An F atom (bonded to B; accepting 2 H bonds from O; one of 3 alike) of intact adsorbed BF3 on hydroxylated α-Al2O3 (0001) facet with bridge-bonded OH at a surface concentration of 15.3/nm² (coverage 0.73 × 10¹⁴ cm⁻²) was studied in r2SCAN ΔSCF on r2SCAN+rVV10 geometries (remark: its lab check passed, but had no case like this), where its F 1s binding energy (referenced to the vacuum level of the adsorbate-free surface, calibrated to one measured line) equals 690.58 eV. An F atom (in C2F3O2; bonded to C; one of 3 alike) of reacted CF3COOH (split into C2F3O2 (on Hf) and H (on O)) on hydroxylated monoclinic HfO2(-111), with 2.3 terminal OH and 2.3 bridging OH per nm² (coverage 0.76 per nm²) was studied in PBEsol ΔSCF on r2SCAN+rVV10 geometries (remark: its lab check passed, but had no case like this; other products may be lower), where its F 1s binding energy (referenced to the vacuum level of the adsorbate-free surface, calibrated to one measured line) equals 693.47 eV.